DFT results

According to r2SCAN meta-GGA, NpNa5O6 [C2/m] has a shortest distance from O to its first shell of neighbours of 1.997 Å and a longest distance from O to its first shell of neighbours of 2.045 Å. At the GGA-PBEsol level, CdSiO3 [P2_1/c] shows a shortest distance from O to its first shell of neighbours of 1.604 Å and a longest distance from O to its first shell of neighbours of 1.670 Å.